DFT results

monoclinic HfO2 (P21/c), Nb on Hf's site next to interstitial F, charge -1, spin 1/2, about C1 symmetry, nucleus: Nb with 7 O at 2.02 to 2.35 Å and 1 F at 2.50 Å, part of the defect and with the most spin; r2SCAN on HSE06 geometries; Voronoi spin population of the atom: 0.783 electrons
4H-SiC (P63mc), Cl on C's site next to Ti on Si's site, 4H polytype, charge 0, spin 1/2, on the quasi-cubic site of C and the quasi-cubic site of Si, about Cs symmetry, nucleus: C with 4 Si at 1.87 to 1.89 Å, 4.05 Å from the atom with the most spin, mean of 2 alike; r2SCAN on HSE06 geometries (remark: the ground state is unsure); Voronoi spin population of the atom: 0.011 electrons